When neutral interstitial O in cubic Y2Ni2O7 [No. 227] (relative to the pure elements, supercell of 44 atoms) is calculated with BLYP (remark: doubtful: it includes the strain energy of another functional's geometry), the E_f is 2.8 eV.

We ran rMS-RPBEl on the (100) surface of LaGa3Al [I4mm] (11.2 Å film) and found that its electronic DOS in a window of about ±0.2 eV centered on the Fermi energy is 0.338 states/eV per atom.

We ran DFT (LDA) on H at the O position (site 2 of 2) in rhombohedral ScInO3 [No. 146] (1 in every 24 substituted) and found that its net μ_spin per cell is 1 μ_B and its largest atomic spin magnetic moment is 0.345 μ_B.

We ran r2SCAN-L on monoclinic Ta2NbMo8 [No. 12] (remark: doubtful: it includes the strain energy of another functional's geometry) and found that its heat of formation is -0.1 eV atom⁻¹.

We ran r2SCAN+rVV10 on monoclinic Co2Pd3Ni4(110) surface [No. 12] (t_film = 10.2 Å) and found that its electronic DOS in a window of about ±0.2 eV centered on the Fermi energy is 0.960 states/eV per atom, its spin polarization near E_F is -74.27 % and its largest atomic spin magnetic moment is 2.233 μ_B.

When rhombohedral SmRh3C [No. 166] is calculated with DFT-r2SCAN, the electronic DOS in a window of about ±0.4 eV centered on the Fermi energy is 1.121 states/eV per atom, the spin polarization near E_F is 73.03 % and the largest atomic spin magnetic moment is 5.328 μ_B.

When orthorhombic NbW2Mo4(110) surface [No. 69] (t_film = 6.4 Å) is calculated with MVS, the E_vac − E_F is 4.0 eV.

We ran SG4 on the (100) surface of Nb6VPd [I4/mmm] (4.6 Å film) and found that its calculated VBM–CBM gap is 0.0 eV.

When rhombohedral Fe2Ir3(10-11) surface [No. 166] (t_film = 9.2 Å) is calculated with DFT-r2SCAN, the average distance from each atom to its closest neighbor is 2.538 Å, the slab thickness between the outermost nuclei is 8.430 Å and the minimum distance between any two atoms is 2.470 Å.

When the (100) surface of Sc5GeS4 [I4/m] (8.2 Å film) is calculated with DFT-HSE06, the calculated VBM–CBM gap is 0.0 eV.

When Pd at the Pt position in cubic Rh7Pt [No. 225] (1 in every 4 substituted) is calculated with r2SCAN+rVV10, the energy of substitution is 0.4 eV.

We ran DFT-r2SCAN on rhombohedral Na2LiScCl6 [No. 146] and found that its calculated maximum bandgap in the neighbourhood of the Fermi energy is 4.480 eV and its calculated ε(lowest unoccupied) − ε(highest occupied) is 4.480 eV.

When Ir6Pt4NiPd [P-1] is calculated with DFT-HSE06, the volume per atom is 14 A^3/atom.

When a neutral Se-site vacancy (site 3 of 5) in trigonal Ga4Al4Te3Se5 [No. 156] (relative to the pure elements, supercell of 48 atoms) is calculated with r2SCAN+D3(BJ)-ATM, the E_f is 4.2 eV.

When O substituting for B in YbB2 [P6/mmm] (1 in 36) is calculated with MACE-MPA-0 (machine-learned potential) (remark: doubtful: it relaxed to a cell whose proportions differ from the given one's by over 8%), the energy of substitution is -2.9 eV.

We ran DFT-r2SCAN on a (010) film of Ni5Si (about 11 Å thick) and found that its net spin moment is 0.3 μB per atom.

We ran r2SCAN+D3(BJ) on tetragonal SrAu2Zn2(100) surface [No. 139] (t_film = 4.2 Å) and found that its specific surface energy is 1.1 J m⁻².

When a neutral Zn-site vacancy (next to 10 Zn) in triclinic YNiZn11 [No. 2] (calculated in a cell of 26 atoms) is calculated with DFT-PBEsol, the electronic DOS in a window of about ±0.4 eV centered on the Fermi energy is 0.406 states/eV per atom.

We ran DFT-PBEsol on a neutral Mo-site vacancy in cubic Ba2TiMoO6 [No. 225] (calculated in a cell of 40 atoms) (remark: doubtful) and found that its electronic DOS in a window of about ±0.4 eV centered on the Fermi energy is 0.114 states/eV per atom.

When a neutral Cr interstitial in K2NaCrH6 [Fm-3m] (30-atom cell, from the pure elements) is calculated with PET-OMat-S+D3(BJ) (machine-learned potential) (remark: doubtful: the cell, or its vacuum, may be too small for this result), the E_f is 3.5 eV.

We ran DFT (LDA) on tetragonal Y3Ru2Au(110) surface [No. 123] (t_film = 12.0 Å) and found that its E_vac − E_F is 3.4 eV.

We ran DFT-HSE06 on cubic ZnCr2Te4 [No. 227] and found that its electronic DOS in a window of about ±0.4 eV centered on the Fermi energy is 0.063 states/eV per atom, its spin polarization near E_F is 87.19 % and its largest atomic spin magnetic moment is 3.377 μ_B.

When trigonal TaB2 [No. 164] is calculated with r2SCAN+SOC, the electronic DOS in a window of about ±0.4 eV centered on the Fermi energy is 0.326 states/eV per atom.

When FeNi2W [P4/mmm] is calculated with DFT-HSE06, the electronic DOS in a window of about ±0.4 eV centered on the Fermi energy is 0.488 states/eV per atom.